First-principles data

formula & case & method & remark & result \\
\hline
the reaction CO2* → CO* + O* on Ru(0001) precovered with 5.9 CO per nm² & 1.02 nm² cell & harmonic transition-state theory on rev-vdW-DF2 & this method missed its lab check on clean surfaces' barriers & log10 of the forward rate constant in s⁻¹ (200 °C) 10.7; log10 of the forward rate constant in s⁻¹ (300 °C) 11.2; log10 of the forward rate constant in s⁻¹ (400 °C) 11.5; log10 of the backward rate constant in s⁻¹ (300 °C, per site at unit coverages) -0.6 \\
reaction Mo(CH2CHCH2)Cp(CO)2* → Mo(cyclo[CCHCHCHCH])(CH2CHCH2)(CO)2* + H* on Mo(111) & - & harmonic transition-state theory on RPBE//rev-vdW-DF2 & - & log10 of the forward rate constant in s⁻¹ (200 °C) 10.6; log10 of the forward rate constant in s⁻¹ (300 °C) 11.3; log10 of the forward rate constant in s⁻¹ (400 °C) 11.8; log10 of the backward rate constant in s⁻¹ (300 °C, per site at unit coverages) -0.9; log10 of the reaction probability per collision from the gas (300 °C) 0.0 \\
the reaction Mo((CH3)3CN)* → Mo(CH3C(CH2)(CH3)N)* + H* on Mo/N-terminated β-Mo2N(001) & - & harmonic transition-state theory on r²SCAN+rVV10//rev-vdW-DF2 & the same calculation in rev-vdW-DF2 missed its lab check on barriers; the program warned about an electronic state & log10 of the forward rate constant in s⁻¹ (200 °C) 3.9; log10 of the forward rate constant in s⁻¹ (300 °C) 5.4; log10 of the forward rate constant in s⁻¹ (400 °C) 6.4 \\
surface reaction CH$_{2}$CHCHO(ads) + O(ads) → CH$_{2}$CHCO(ads) + OH(ads) on Rh(111) & - & harmonic transition-state theory on r²SCAN+rVV10//rev-vdW-DF2 & the same calculation in rev-vdW-DF2 missed its lab check on barriers; the slab's lower magnetic state isn't used & log10 of the forward rate constant in s⁻¹ (200 °C, per site at unit coverages) -2.5; log10 of the forward rate constant in s⁻¹ (300 °C, per site at unit coverages) 0.3; log10 of the forward rate constant in s⁻¹ (400 °C, per site at unit coverages) 2.3; log10 of the backward rate constant in s⁻¹ (300 °C, per site at unit coverages) -0.6 \\
CH$_{2}$CH(CH$_{2}$)OH(a) → CH$_{2}$C(CH$_{2}$)OH(a) + H(a) on the Ir(111) facet & - & harmonic transition-state theory on RPBE//rev-vdW-DF2 & - & log10 of the forward rate constant in s⁻¹ (200 °C) 10.2; log10 of the forward rate constant in s⁻¹ (300 °C) 10.9; log10 of the forward rate constant in s⁻¹ (400 °C) 11.3; log10 of the backward rate constant in s⁻¹ (300 °C, per site at unit coverages) 6.6 \\